Computed values

Compound	System	Functional	Remark	Result
amorphous In-Ga-Zn oxide (In:Ga:Zn = 4:2:3)	In atom (bonded to 5 O and 1 H; to 6 O without the defect; 2.05 Å from the defect) at an O vacancy holding one H (charge +1; as H on metal; the missing O was bonded to 3 In; nearest metals In at 2.0 Å, In at 2.2 Å, In at 2.2 Å, Ga at 3.0 Å and Zn at 3.1 Å)	LAK on r2SCAN geometries	such values missed their lab check, which had only other elements; a learned potential made the glass	¹¹⁵In quadrupolar coupling constant C_Q -288 MHz
a-InGaZnO4 (cooling rate 3 K/ps)	In atom (bonded to 5 O; 3.76 Å from the defect) at an O vacancy (charge +2; the missing O was bonded to 2 Ga and 2 Zn; nearest metals Ga at 2.1 Å, Zn at 2.2 Å, Zn at 2.3 Å, Ga at 2.3 Å and In at 3.4 Å)	HSE06 on r2SCAN geometries	such values missed their lab check, which had only other elements; a learned potential made the glass	¹¹⁵In quadrupolar coupling constant C_Q -295 MHz
amorphous In-Zn oxide (In:Zn = 1:3)	In atom (bonded to 6 O; 3.25 Å from the defect) at interstitial H (charge +1; as a hydroxyl; nearest metals Zn at 2.4 Å, Zn at 2.5 Å, Zn at 2.5 Å, Zn at 2.5 Å and In at 2.6 Å)	r2SCAN	such values missed their lab check, which had only other elements; a learned potential made the glass	¹¹⁵In quadrupolar coupling constant C_Q -242 MHz; asymmetry ηQ of the quadrupole coupling tensor 0.21
In-Ga-O in the amorphous phase (In:Ga at. ratio 1:5)	In atom (bonded to 6 O; 2.85 Å from the defect) at interstitial H (charge -1; as a hydroxyl; nearest metals Ga at 2.5 Å, In at 2.5 Å, Ga at 2.5 Å, Ga at 2.8 Å and In at 2.9 Å)	r2SCAN	such values missed their lab check, which had only other elements; a learned potential made the glass; metals trap two of the electrons, and in HSE06 such forms are almost never as stable as charge +1	¹¹⁵In quadrupolar coupling constant C_Q -205 MHz; asymmetry ηQ of the quadrupole coupling tensor 0.56
amorphous In2O3	In atom (bonded to 5 O; to 6 O without the defect; 2.35 Å from the defect) at an O vacancy (charge 0; the missing O was bonded to 4 In; nearest metals In at 2.0 Å, In at 2.0 Å, In at 2.4 Å, In at 2.7 Å and In at 4.0 Å)	HSE06 on r2SCAN geometries	such values missed their lab check, which had only other elements; a learned potential made the glass; it may ionize in a larger cell; the sign means little, as η is near 1	¹¹⁵In quadrupolar coupling constant C_Q 242 MHz
amorphous In-Ga-Zn-O (In:Ga:Zn = 3:1:2)	In atom (bonded to 5 O; 2.57 Å from the defect) at interstitial H (charge +1; as a hydroxyl; nearest metals Zn at 2.3 Å, Zn at 2.4 Å, In at 2.6 Å, In at 2.6 Å and In at 2.8 Å)	r2SCAN	such values missed their lab check, which had only other elements; a learned potential made the glass	¹¹⁵In quadrupolar coupling constant C_Q -249 MHz; asymmetry ηQ of the quadrupole coupling tensor 0.20
amorphous In-Ga-Zn-O (In:Ga:Zn = 2:1:2)	In atom (neighbours O at 2.10, 2.18, 2.26 and 2.28 Å; H at 1.73 Å; nearest metal Zn at 3.05 Å; 1.73 Å from the defect) at an O vacancy holding two H (charge 0; as two H on metals; the missing O was bonded to 1 In, 1 Ga and 2 Zn; nearest metals Zn at 2.0 Å, Zn at 2.0 Å, Ga at 2.5 Å, In at 2.8 Å and Zn at 3.1 Å)	HSE06 on r2SCAN geometries	such values missed their lab check, which had only other elements; a learned potential made the glass; includes a lasting rearrangement of the glass	¹¹⁵In quadrupolar coupling constant C_Q -493 MHz; asymmetry ηQ of the quadrupole coupling tensor 0.50
amorphous In-Ga-Zn-O (In:Ga:Zn = 5:1:3)	In atom (bonded to 6 O at 2.07 to 2.32 Å), pristine structure from quench run 1	r2SCAN with semicore states	such values missed their lab check, which had only other elements; a learned potential made the glass; the sign means little, as η is near 1	¹¹⁵In quadrupolar coupling constant C_Q 240 MHz
amorphous In-Ga-Zn-O (In:Ga:Zn = 3:2:1)	In atom (with a share of the trapped electrons; neighbours O at 2.04, 2.18, 2.19 and 2.50 Å; nearest metal Ga at 2.94 Å; 4.62 Å from the defect) at an O vacancy holding one H (charge -1; as H on metal; the missing O was bonded to 2 In and 2 Ga; nearest metals In at 2.0 Å, In at 2.3 Å, Ga at 2.3 Å, Ga at 2.3 Å and In at 2.9 Å)	r2SCAN	such values missed their lab check, which had only other elements; a learned potential made the glass; it may ionize in a larger cell; metals trap two of the electrons, and in HSE06 such forms are almost never as stable as charge +1	¹¹⁵In quadrupolar coupling constant C_Q 258 MHz; asymmetry ηQ of the quadrupole coupling tensor 0.54
amorphous In-Ga-Zn-O (In:Ga:Zn = 4:1:1)	In atom (bonded to 5 O and 1 H; to 6 O without the defect; 2.01 Å from the defect) at interstitial H (charge -1; as H on metal; nearest metals In at 1.8 Å, In at 2.0 Å, In at 2.9 Å, In at 3.0 Å and Ga at 3.0 Å)	HSE06 on r2SCAN geometries	such values missed their lab check, which had only other elements; a learned potential made the glass; usually not the lowest form at this charge; the sign means little, as η is near 1	¹¹⁵In quadrupolar coupling constant C_Q -169 MHz
In-Zn-O in the amorphous phase (In:Zn at. ratio 5:1)	In atom (bonded to 6 O; 3.56 Å from the defect) at interstitial H (charge -1; as a hydroxyl; nearest metals In at 2.7 Å, In at 2.8 Å, In at 2.8 Å, In at 2.8 Å and In at 2.9 Å)	HSE06 on r2SCAN geometries	such values missed their lab check, which had only other elements; a learned potential made the glass; metals trap two of the electrons, and in HSE06 such forms are almost never as stable as charge +1; includes a lasting rearrangement of the glass	¹¹⁵In quadrupolar coupling constant C_Q 283 MHz
amorphous In-Ga-Zn-O (In:Ga:Zn = 2:1:3)	In atom (bonded to 5 O; to 6 O without the defect; 2.59 Å from the defect) at an O vacancy holding one H (charge -1; as H on metal; the missing O was bonded to 2 In and 2 Zn; nearest metals Zn at 1.9 Å, In at 1.9 Å, Zn at 2.3 Å, In at 2.6 Å and Zn at 3.7 Å)	HSE06 on r2SCAN geometries	such values missed their lab check, which had only other elements; a learned potential made the glass; it may ionize in a larger cell; metals trap two of the electrons, and in HSE06 such forms are almost never as stable as charge +1	¹¹⁵In quadrupolar coupling constant C_Q -216 MHz
In-Zn-O in the amorphous phase (In:Zn at. ratio 1:1)	In atom (neighbours O at 2.07, 2.09, 2.10 and 2.23 Å; H at 1.95 Å; nearest metal In at 3.11 Å; 1.95 Å from the defect) at interstitial H (charge -1; as H on metal; nearest metals In at 2.0 Å, In at 2.0 Å, Zn at 2.8 Å, In at 2.9 Å and In at 3.8 Å)	HSE06 on r2SCAN geometries	such values missed their lab check, which had only other elements; a learned potential made the glass; usually not the lowest form at this charge	¹¹⁵In quadrupolar coupling constant C_Q -162 MHz; asymmetry ηQ of the quadrupole coupling tensor 0.71
amorphous In-Ga-Zn oxide (In:Ga:Zn = 3:1:1)	In atom (neighbours O at 2.09, 2.14, 2.20 and 2.24 Å; H at 1.82 Å; nearest metal Ga at 3.17 Å; 1.82 Å from the defect) at an O vacancy holding two H (charge +2; as one H on metal and a hydroxyl; the missing O was bonded to 3 In; nearest metals In at 1.8 Å, In at 2.5 Å, In at 2.7 Å, Zn at 3.3 Å and In at 3.5 Å)	HSE06 on r2SCAN geometries	such values missed their lab check, which had only other elements; a learned potential made the glass; the sign means little, as η is near 1	¹¹⁵In quadrupolar coupling constant C_Q -140 MHz; asymmetry ηQ of the quadrupole coupling tensor 0.98
amorphous In-Ga-Zn-O (In:Ga:Zn = 5:1:6)	In atom (bonded to 5 O; 3.85 Å from the defect) at an O vacancy holding one H (charge +1; as H on metal; the missing O was bonded to 1 In, 1 Ga and 1 Zn; nearest metals Ga at 1.8 Å, Zn at 2.0 Å, In at 2.5 Å, Zn at 3.3 Å and In at 3.8 Å)	LAK on r2SCAN geometries	such values missed their lab check, which had only other elements; a learned potential made the glass	¹¹⁵In quadrupolar coupling constant C_Q 320 MHz
amorphous In-Ga-Zn-O (In:Ga:Zn = 10:1:1)	In atom (bonded to 6 O; 3.97 Å from the defect) at interstitial H (charge -1; as a hydroxyl; nearest metals In at 2.4 Å, In at 2.5 Å, In at 2.6 Å, In at 2.9 Å and In at 3.1 Å)	HSE06 on r2SCAN geometries	such values missed their lab check, which had only other elements; a learned potential made the glass; it may ionize in a larger cell; metals trap two of the electrons, and in HSE06 such forms are almost never as stable as charge +1	¹¹⁵In quadrupolar coupling constant C_Q -183 MHz
amorphous In-Ga-Zn-O (In:Ga:Zn = 2:2:1)	In atom (bonded to 5 O at 2.02 to 2.27 Å) (the lower in coupling of 2 such), pristine structure from quench run 4	LAK on r2SCAN geometries	such values missed their lab check, which had only other elements; a learned potential made the glass	¹¹⁵In quadrupolar coupling constant C_Q 151 MHz
In-Ga-O in the amorphous phase (In:Ga at. ratio 3:1)	In atom (bonded to 5 O; to 6 O without the defect; 3.58 Å from the defect) at an O vacancy (charge 0; the missing O was bonded to 4 In; nearest metals In at 1.9 Å, In at 2.1 Å, In at 2.3 Å, In at 3.0 Å and Ga at 3.2 Å)	r2SCAN	such values missed their lab check, which had only other elements; a learned potential made the glass; it may ionize in a larger cell	¹¹⁵In quadrupolar coupling constant C_Q 264 MHz; asymmetry ηQ of the quadrupole coupling tensor 0.34
amorphous In-Ga-Zn oxide (In:Ga:Zn = 1:1:4)	In atom (bonded to 5 O at 2.10 to 2.26 Å), defect-free, quenched sample 4	HSE06 on r2SCAN geometries	such values missed their lab check, which had only other elements; a learned potential made the glass	¹¹⁵In quadrupolar coupling constant C_Q -188 MHz
In-Ga-O in the amorphous phase (In:Ga at. ratio 1:2)	In atom (bonded to 6 O; 3.64 Å from the defect) at interstitial H (charge -1; as H on metal; nearest metals In at 1.8 Å, In at 2.0 Å, Ga at 2.8 Å, In at 3.0 Å and In at 3.6 Å)	LAK on r2SCAN geometries	such values missed their lab check, which had only other elements; a learned potential made the glass; usually not the lowest form at this charge; includes a lasting rearrangement of the glass	¹¹⁵In quadrupolar coupling constant C_Q 150 MHz